Computed values

Task: estimate the PBEsol + defect scattering theory result for O at an interstitial site (O_i) in Ca1 Si1 [Cmcm] (remark: not checked against measurements).
Answer: average residual resistivity per at.% over crystal directions, dilute limit 27.7 μΩ cm per at.%